DFT results

PtBa₂Si (Amm2, orthorhombic)
functional: optB86b-vdW
density of states N(E) averaged over approximately E_F ± 0.2 eV: 0.565 states/eV per atom

ZnCu₂Mg₄ (R-3m, rhombohedral), (0001) facet, 7.0 Å film
functional: r2SCAN+D3(BJ)-ATM
remark: doubtful
density of states N(E) averaged over approximately E_F ± 0.2 eV: 0.355 states/eV per atom

Al₅Cu₂Ni₃ (Cmmm, orthorhombic), (100) facet, 6.1 Å film
functional: r2SCAN meta-GGA
density of states N(E) averaged over approximately E_F ± 0.2 eV: 0.433 states/eV per atom

RhIr₂Fe (I4/mmm, tetragonal), (100) facet, 5.7 Å film
functional: DFT-LDA
density of states N(E) averaged over approximately E_F ± 0.2 eV: 1.513 states/eV per atom
electron spin polarization in an energy window around E_F: -8.32 %
highest spin moment of any atom: 2.929 μB

Pd₃Pt₂Fe₄ (C2/m, monoclinic), (100) facet, 8.0 Å film
functional: HLE17
density of states N(E) averaged over approximately E_F ± 0.2 eV: 0.566 states/eV per atom
electron spin polarization in an energy window around E_F: -63.59 %
highest spin moment of any atom: 3.212 μB

Al₄Cu₃ (R-3m, rhombohedral), (11-20) facet, 4.2 Å film
functional: optB88-vdW
remark: doubtful
density of states N(E) averaged over approximately E_F ± 0.2 eV: 0.522 states/eV per atom

Ni7Zn3 (C2/m), (010) surface, 5.4 Å film
functional: HISS
remark: doubtful: the cells may be in different spin or electronic states, so their differences needn't come from the stated change
density of states N(E) averaged over approximately E_F ± 0.2 eV: 0.213 states/eV per atom
electron spin polarization in an energy window around E_F: -5.92 %
highest spin moment of any atom: 1.001 μB

BiAu, (110) film, about 10 Å thick
functional: optB88-vdW
density of states N(E) averaged over approximately E_F ± 0.2 eV: 0.621 states/eV per atom

NbVSi (Pnma), (001) surface, 7.9 Å film
functional: r2SCAN meta-GGA
remark: doubtful: the average over energy may be far from the value at the Fermi level itself, and can even change the other way
density of states N(E) averaged over approximately E_F ± 0.2 eV: 0.688 states/eV per atom

AgPdPtB (R3m, rhombohedral), (11-20) facet, 7.7 Å film
functional: BLYP
density of states N(E) averaged over approximately E_F ± 0.2 eV: 0.313 states/eV per atom

Mg2ZnSi, (010) film, about 8 Å thick (on the ordered crystal's own axes), with Al for the outermost Mg
functional: DFT (PBEsol)
density of states N(E) averaged over approximately E_F ± 0.2 eV: 0.398 states/eV per atom

In₃Sc₂La (P4/mmm, tetragonal)
functional: r2SCAN meta-GGA
density of states N(E) averaged over approximately E_F ± 0.2 eV: 0.591 states/eV per atom

Ni₅SiSe₂ (I4/mmm, tetragonal), sheet, 3 layers
functional: DFT-LDA
density of states N(E) averaged over approximately E_F ± 0.2 eV: 0.537 states/eV per atom

CuYP, (11-20) film, about 8 Å thick (on the ordered crystal's own axes)
functional: r2SCAN meta-GGA
density of states N(E) averaged over approximately E_F ± 0.2 eV: 0.673 states/eV per atom

GaIr₃Y₂ (P6₃/mmc, hexagonal), (10-10) facet, 4.7 Å film
functional: HISS
density of states N(E) averaged over approximately E_F ± 0.2 eV: 0.556 states/eV per atom

PdAl4Si (R-3m), (11-20) surface, 8.5 Å film
functional: vdW-DF-cx
remark: doubtful
density of states N(E) averaged over approximately E_F ± 0.2 eV: 0.369 states/eV per atom

ScY₃Mg₂, (101) film, about 14 Å thick ({301} on the underlying tetragonal axes)
functional: BEEF-vdW
density of states N(E) averaged over approximately E_F ± 0.2 eV: 1.521 states/eV per atom

Zr₂O (P-3m1, trigonal), (11-20) facet, 6.5 Å film
functional: MS-PBEl
density of states N(E) averaged over approximately E_F ± 0.2 eV: 0.715 states/eV per atom

RhCoAs₂ (P2₁/m, monoclinic)
functional: r2SCAN meta-GGA
density of states N(E) averaged over approximately E_F ± 0.2 eV: 0.584 states/eV per atom

AgIn3 (P-6m2), (11-20) surface, 6.5 Å film
functional: DFT (PBEsol)
remark: doubtful
density of states N(E) averaged over approximately E_F ± 0.2 eV: 0.394 states/eV per atom

Ti4MnSe8 (F-43m), (001) surface, 5.2 Å film
functional: r2SCAN meta-GGA
density of states N(E) averaged over approximately E_F ± 0.2 eV: 0.626 states/eV per atom
electron spin polarization in an energy window around E_F: 97.90 %
highest spin moment of any atom: 4.406 μB

SnInCu, (101) film, about 11 Å thick ({111} on the underlying cubic axes)
functional: v2-sregTM
remark: doubtful
density of states N(E) averaged over approximately E_F ± 0.2 eV: 0.381 states/eV per atom

diiron carbide (Pbcm, orthorhombic), (010) facet, 9.7 Å film
functional: DFT (PBEsol)
density of states N(E) averaged over approximately E_F ± 0.2 eV: 0.874 states/eV per atom
electron spin polarization in an energy window around E_F: -31.98 %
highest spin moment of any atom: 2.500 μB

Pt₅V₄Ti (P4/mmm, tetragonal), (110) facet, 7.6 Å film
functional: r2SCAN+SOC
density of states N(E) averaged over approximately E_F ± 0.2 eV: 1.176 states/eV per atom